DFT results

According to HSE06 (relaxed in HSE06), O interstitial in amorphous In-Ga-O (In:Ga = 1:2) (mean across sites) (remark: a learned potential made the glass; not checked against measurements, and a related check on crystals missed; the RPA puts such levels lower in energy) has a charge-state transition level (0/2-) under the CBM of 1.28 eV.